{"compound": "bare Ru(0001)", "system": "surface Ru atom (bonded to H and 9 Ru; level with the adsorbate-free surface's top heavy atom; one of 4 alike) beside reacted H2Se (split into Se (on Ru) and 2 × H (on Ru)), coverage 0.99 per nm²", "method": "PBEsol ΔSCF on r2SCAN+rVV10 geometries", "remark": "its lab check passed, but had no case like this; other products may be lower", "ruthenium 3d5/2 electron binding energy below the Fermi level after calibration against a single experimental peak [eV]": 279.70, "Ru 3d5/2 binding energy shift relative to the substrate peak [eV]": -0.29}
{"compound": "pristine RuAl(110)", "system": "surface Ru atom (bonded to 6 Al and 4 Ru, and to C and O of the adsorbate; 0.1 Å above the adsorbate-free surface's top heavy atom; one of 3 alike) beside intact adsorbed tricarbonyl(2,3-dimethylbutadiene)ruthenium, coverage 1.00 per nm²", "method": "PBEsol ΔSCF on r2SCAN+rVV10 geometries", "remark": "its lab check passed, but had no case like this; its calibration, in a metal, may not carry over; at best metastable, as a reacted form is lower", "ruthenium 3d5/2 electron binding energy below the Fermi level after calibration against a single experimental peak [eV]": 278.94}